formula; space group; system; functional; remark; result
gallium arsenide; -; vacant gallium site paired with oxygen at the arsenic position, total magnetic moment 2 μB for q = 0 and 1 μB for q = -1; HISS + one-dimensional multiphonon theory with HSE06 coupling; "the carrier changes its orbital on the way; from an extrapolated curve; near or past the s-wave limit, so it only shows fast capture; such values missed their lab check badly, and real capture can be far faster"; direct nonradiative multiphonon hole capture cross section at T = 300 K, initial charge state -1 1.6e-13 cm²
reaction H2* + Cl* → HCl* + H* on Al/Cu-terminated θ-CuAl2(101); -; -; harmonic transition-state theory on optB88-vdW//rev-vdW-DF2; the same calculation in rev-vdW-DF2 missed its lab check on barriers; "log10 of the site-normalized forward rate constant in s⁻¹ at unit coverages, 200 °C -3.7; log10 of the site-normalized forward rate constant in s⁻¹ at unit coverages, 300 °C -1.4; log10 of the site-normalized forward rate constant in s⁻¹ at unit coverages, 400 °C 0.2; log10(k_rev/s⁻¹) at 300 °C, per site at unit coverages 10.7"
an extra Co atom in amorphous SiO2 of ordinary density, built by bond switching; -; charge 0, mean over cells; DFT-r2SCAN; "the glass is a bond-switching model; an electronic state is unsure"; "Bader charge on the cobalt (Co) atom at the migration transition state 0.30 e; transition-state total magnetic moment for migration 3 Bohr magnetons; d_min(Co–X), X = any atom, migration saddle point 2.16 Å; glass strain energy at the top of the migration barrier 0.52 eV"
wurtzite GaN; P63mc; Al on Ga's site next to a vacancy of Ga, charge -1, C1 symmetry, local vibrational mode: the highest of 5, mainly a stretch of N-Al; DFT-r2SCAN; -; "fraction of the mode's kinetic energy on one N atom 1.81 Å from the defect Al atom 0.74; kinetic energy distribution (KED) fraction for the Al atom in the defect 0.18"